[PET-OMAD-S (machine-learned potential)] MgPd₅Zn₂ (I4/mmm, tetragonal), (100)-oriented surface, 4.1 Å thin film: surface energy = 1.54 J/m2
[LDA] Pt3Zn2 (R-3m), (10-11) surface, 7.3 Å film (remark: doubtful: it includes the strain energy of another functional's geometry): surface energy = 2.37 J/m2
[MACE-MPA-0 (machine-learned potential)] Zn₃Zr₂ (P4/mbm, tetragonal), (100)-oriented surface, 6.5 Å thin film: surface energy = 1.58 J/m2
[HISS] AsAuCa (P6₃mc, hexagonal), (112̄0)-oriented surface, 8.8 Å thin film (remark: doubtful: it includes the strain energy of another functional's geometry): surface energy = 0.81 J/m2
[HSE06] Cu₂IrSc₄Zn (R3̄m, rhombohedral), (101̄0)-oriented surface, 6.6 Å thin film (remark: doubtful: it includes the strain energy of another functional's geometry): surface energy = 1.62 J/m2
[PET-MAD-S 1.6 (machine-learned potential)] In₃Se (R3̄m, rhombohedral), (112̄0)-oriented surface, 9.8 Å thin film: surface energy = 0.35 J/m2
[rMS-RPBEl] SrTl (Pm3̄m, cubic), (110)-oriented surface, 17.0 Å thin film (remark: doubtful: it includes the strain energy of another functional's geometry): surface energy = 0.47 J/m2
[r2SCAN] Al₂Mo₃Ti₃ (R32, rhombohedral), (101̄0)-oriented surface, 8.1 Å thin film: surface energy = 2.32 J/m2
[EAM (force field)] L12 Pd₃Ti, (311)-oriented surface, 3.5 Å thin film: surface energy = 1.84 J/m2
[PBEsol] Mn₂NiPt₆ (Fmmm, orthorhombic), (001)-oriented surface, 17.4 Å thin film (remark: not the ground state): surface energy = 2.35 J/m2
[SevenNet-0 (machine-learned potential)] Sc2NiAl4Si2 (I4/mmm), (101) surface, 7.8 Å film: surface energy = 1.16 J/m2
[r2SCAN] TaNbC2 (I41/amd), (101) surface, 8.0 Å film: surface energy = 2.42 J/m2
[EAM (force field)] Ta₈W (I4/mmm, tetragonal), (100)-oriented surface, 14.7 Å thin film: surface energy = 2.38 J/m2
[SevenNet-0 (machine-learned potential)] CaPt2In (P63/mmc), (10-10) surface, 7.9 Å film: surface energy = 1.01 J/m2
[r²SCAN+rVV10] BrN₃Pb (Pnma, orthorhombic), (010)-oriented surface, 4.2 Å thin film: surface energy = 0.22 J/m2
[SCAN+rVV10] ZrInSeS (R3m), (11-20) surface, 3.6 Å film (remark: doubtful: it includes the strain energy of another functional's geometry): surface energy = 0.58 J/m2